DFT results

one-shot HSE06 on r2SCAN+rVV10 orbitals and geometries gives an unsupported 8-cation-layer Hf₀.₅Zr₀.₅O₂ (112) slab cleaved from the tetragonal P42/nmc phase (indexed with a = 3.6 Å, b = 3.6 Å, c = 5.2 Å, Hf and Zr on alternating planes, each surface with 1 NH in place of O per 37 Å²) (remark: not checked against measurements; it may have no barrier to the lower form; sensitive to the arrangement of H; only metastable; the k-mesh can miss a band edge) an electron affinity (from the bulk band edge, mean of both faces) of 1.27 eV.